{"formula": "CH₃CH(CH₃)OH* → CH₃CH(CH₃)O* + H* on Ru(0001) precovered with 2.9 PF₃/nm²", "case": "1.02 nm² cell", "xc": "rev-vdW-DF2", "O-H distance in the transition state (breaking bond) [Å]": 1.44, "magnitude of the transition state's imaginary frequency (rigid slab) [cm-1]": 1142, "net Bader charge on the adsorbate in the transition state [e]": -0.27, "zero-point correction to the forward barrier [eV]": -0.25}
{"formula": "transfer of one hydrogen atom from H₂O* to the surface, leaving OH*, on Rh(211) initially covered with 1.7 EtCp groups/nm²", "case": "1.78 nm² cell", "xc": "rev-vdW-DF2", "O-H distance in the transition state (breaking bond) [Å]": 1.36, "magnitude of the transition state's imaginary frequency (rigid slab) [cm-1]": 1274, "net Bader charge on the adsorbate in the transition state [e]": -0.29, "zero-point correction to the forward barrier [eV]": -0.22}
{"formula": "the reaction HCOOH* → HCOO* + H* on Ir(211) precovered with 1.6 (MeCp) per nm²", "case": "1.82 nm² cell", "xc": "rev-vdW-DF2", "O-H distance in the transition state (breaking bond) [Å]": 1.31, "magnitude of the transition state's imaginary frequency (rigid slab) [cm-1]": 726, "net Bader charge on the adsorbate in the transition state [e]": -0.24, "zero-point correction to the forward barrier [eV]": -0.17}
{"formula": "the reaction H2O* + O* → 2 OH* on Mo(110) precovered with 8.0 O per nm²", "case": "1.12 nm² cell", "xc": "rev-vdW-DF2", "remark": "the layer rearranges into a higher form than its reference, and a lower one may exist", "O-H distance in the transition state (breaking bond) [Å]": 1.26, "H-O distance in the transition state (forming bond) [Å]": 1.20, "magnitude of the transition state's imaginary frequency (rigid slab) [cm-1]": 1085, "net Bader charge on the adsorbate in the transition state [e]": -1.09, "zero-point correction to the forward barrier [eV]": -0.13}